| crystal | symmetry | system | method | remark | computed bandgap [eV] |
|---|---|---|---|---|---|
| HfCl4 | P2/c | - | HSE | - | 5.19 |
| BaIn2SiTe6 | I422 | - | HSE | - | 1.41 |
| CaHf3Pd2 | P4/mmm | no spin | r²SCAN | - | 0.00 |
| ScTiV2Ge2 | P4mm | - | r²SCAN | - | 0.00 |
| PbAsO3Br | R-3 | - | HSE06+D3 | - | 3.53 |
| ThSb2Te | Cmcm | - | r²SCAN+rVV10 | - | 0.00 |
| Nd3Sc4Mg13 | P4mm | - | r²SCAN | 4f levels left out | 0.00 |
| Tl2Zn3S4 | P-4m2 | - | DD-RSH-CAM with spin-orbit coupling | - | 1.57 |
| Na2SiTeO6 | P-1 | - | DD-RSH-CAM with spin-orbit coupling | - | 6.74 |
| LaNi4In | Cmmm | - | r²SCAN | - | 0.00 |
| Ta2NbCl7 | I4/mmm | - | HSE | - | 1.21 |
| KBiCo2O6 | P312 | - | r²SCAN | - | 1.67 |